{"compound": "orthorhombic PtPdSnSi", "space_group": "Pmc21", "method": "DFT-PBEsol", "formation enthalpy [eV per atom]": -0.55}
{"compound": "Ti2P", "space_group": "P-62m", "method": "AM05", "remark": "doubtful: it includes the strain energy of another functional's geometry", "formation enthalpy [eV per atom]": -1.16}
{"compound": "SnPtS3Se", "space_group": "Ima2", "method": "SevenNet-0 (machine-learned potential)", "formation enthalpy [eV per atom]": -0.33}
{"compound": "Lu2GaAlO6", "space_group": "R3", "method": "rSCAN", "remark": "doubtful: it includes the strain energy of another functional's geometry", "formation enthalpy [eV per atom]": -3.23}
{"compound": "rhombohedral Sc3InO6", "space_group": "R3", "method": "DFT-PBE", "formation enthalpy [eV per atom]": -3.02}
{"compound": "TiTaAgCu2", "space_group": "I4mm", "method": "MACE-MPA-0 (machine-learned potential)", "formation enthalpy [eV per atom]": 0.08}
{"compound": "V6CoCu", "space_group": "P-6m2", "method": "DFT-r2SCAN", "remark": "doubtful: it includes the strain energy of another functional's geometry", "formation enthalpy [eV per atom]": 0.16}
{"compound": "GeSi2O6", "space_group": "C222", "method": "DFT-PBEsol", "formation enthalpy [eV per atom]": -2.25}
{"compound": "rhombohedral BiScAl2O6", "space_group": "R3", "method": "DFT-PBEsol", "formation enthalpy [eV per atom]": -2.69}
{"compound": "trigonal TaSn2S3Se3", "space_group": "P3m1", "method": "DFT-r2SCAN", "remark": "doubtful: it includes the strain energy of another functional's geometry", "formation enthalpy [eV per atom]": -0.58}
{"compound": "cubic perovskite GeTiO3", "method": "WC", "formation enthalpy [eV per atom]": -2.07}
{"compound": "CaSrSn2O6", "space_group": "P4/mmm", "method": "DFT-PBEsol", "formation enthalpy [eV per atom]": -2.21}
{"compound": "orthorhombic ZrHf3O8", "space_group": "Cmmm", "method": "DFT (LDA)", "remark": "doubtful", "formation enthalpy [eV per atom]": -3.78}
{"compound": "monoclinic Nb3W3C2N4", "space_group": "Cm", "method": "r²SCAN+rVV10", "remark": "doubtful: it includes the strain energy of another functional's geometry", "formation enthalpy [eV per atom]": -0.72}
{"compound": "monoclinic LuScMn4O8", "space_group": "C2/m", "method": "DFT-PBEsol", "remark": "not the ground state", "formation enthalpy [eV per atom]": -2.21}
{"compound": "trigonal ScIn3O6", "space_group": "P-3m1", "method": "DFT-PBEsol", "formation enthalpy [eV per atom]": -2.06}